Calculated properties

Formula; Case; Theory; Remark; Result
La2Hf2O7(110) [Fd-3m]/SnSb2Te4(0001) [R-3m] interface; -; r²SCAN+rVV10 with HSE06 band edges; -; "valence band offset Ev(La2Hf2O7) − Ev(SnSb2Te4) -1.93 eV; conduction band offset Ec(La2Hf2O7) − Ec(SnSb2Te4) 3.76 eV"
Cu3Al(021) [Pmmn] deposited on InSe(0001) [P-6m2]; -; r²SCAN+rVV10; -; "smallest cross-interface atomic separation 2.56 Å; interfacial dipole 0.26 eV"
HfSi on Si(001), with segregated Mg; -; r²SCAN with HSE06 band edges; this method failed its lab check; "n-type SBH 0.42 eV; p-type SBH 0.70 eV"
film of InBi on diamond(100); -; r²SCAN with HSE06 band edges; this method failed its lab check; "n-type SBH 4.34 eV; p-type SBH 0.96 eV"
In0.6875Ga0.3125As/In0.9375Al0.0625As0.3125P0.6875 on InP(001); -; HSE06 with spin–orbit coupling; -; "conduction band offset Ec(In0.9375Al0.0625As0.3125P0.6875) − Ec(In0.6875Ga0.3125As) 0.345 eV; valence band offset Ev(In0.6875Ga0.3125As) − Ev(In0.9375Al0.0625As0.3125P0.6875) 0.327 eV; theoretical Eg(In0.6875Ga0.3125As) 0.477 eV; theoretical Eg(In0.9375Al0.0625As0.3125P0.6875) 1.149 eV"
Ga0.875Al0.125Sb/GaSb heterostructure, pseudomorphic on InAs0.875P0.125(001); -; HSE06 with spin–orbit coupling; -; "conduction band offset Ec(GaSb) − Ec(Al0.125Ga0.875Sb) -0.068 eV; valence band offset Ev(Al0.125Ga0.875Sb) − Ev(GaSb) -0.054 eV; theoretical Eg(Al0.125Ga0.875Sb) 0.748 eV; theoretical Eg(GaSb) 0.627 eV"
monolayer GaTe on In(001); -; r²SCAN+rVV10 with HSE06 band edges; this method failed a lab check: a barrier's change between two contacts, against spectra; "n-type SBH 0.477 eV; p-type SBH 1.646 eV"
WSSe/PtSSe heterobilayer; -; r²SCAN+rVV10; -; "interface binding energy 16.16 meV/Å^2; interlayer distance d 3.563 Å; interfacial dipole -0.069 eV"
Tc gate on ZrO2; -; r²SCAN with HSE06 band edges; "a learned potential made the glass; doubtful"; p-type SBH 3.656 eV
HfMo2 on GaAs(001); -; r²SCAN with HSE06 band edges; this method failed its lab check; "n-type SBH 0.51 eV; p-type SBH 0.71 eV"
Tc gate on Al2O3; -; DFT-r2SCAN; a learned potential made the glass; "work function of the separated electrode 4.176 eV; unrelaxed W_sep 2.146 J m⁻²"
Nb3Tl gate on ZrO2; -; r²SCAN with HSE06 band edges; "a learned potential made the glass; doubtful"; p-type SBH 3.909 eV
LaYO3(110) [Pnma]/AlP(110) [F-43m] interface; -; r²SCAN+rVV10 with HSE06 band edges; -; "valence band offset Ev(LaYO3) − Ev(AlP) -1.16 eV; conduction band offset Ec(LaYO3) − Ec(AlP) 2.93 eV"
Sb_Si substitutional impurity at the WSi2(110)∥Si(001) interface; 1.12 x 10^14 cm^-2; DFT-HSE06; "a nearly equal site gives another shift; an idealized interface; the same calculation in r2SCAN failed its lab check"; "energy on the substitutional site in the interior of Si relative to the main interface site 0.97 eV; energy at the substitutional site in the third Si atomic layer relative to the main interface site 0.37 eV; E(Si site, 1st atomic layer of Si) − E(main interface site) 0.00 eV; energy change on moving the impurity from the main interface site to the Si site in the bulk of WSi2 2.41 eV"
MoSi2(001) [I4/mmm] deposited on Ba3SiO5(001) [I4/mcm]; -; r²SCAN+rVV10; -; "smallest cross-interface atomic separation 1.63 Å; interfacial dipole 3.87 eV"
MgGeAs2(001) [I-42d]/MgSiAs2(001) [I-42d] interface, fit 2; -; r²SCAN+rVV10; not checked against measurements; "valence band offset Ev(MgGeAs2) − Ev(MgSiAs2) 0.17 eV; conduction band offset Ec(MgGeAs2) − Ec(MgSiAs2) -0.06 eV"